a-InGaZnO₄ (low density, 5.24 g/cc), O atom (bonded to 1 In and 2 Ga at 1.85 to 2.18 Å), melt-quench model no. 3, without defects by r2SCAN with semicore states (remark: such values missed their lab check; a learned potential made the glass) → NQCC C_Q for ¹⁷O 4.33 MHz